Calculated properties

compound; space group; method; Vzz(Cl) [×10²¹ V/m²]; (Vxx − Vyy)/Vzz at the Cl site; abs(CQ) for Cl [MHz]; highest Cl NQR frequency [MHz]
Ag2ICl; I-42d; r2SCAN+rVV10; 3.15; 0.00; 6.22; 3.11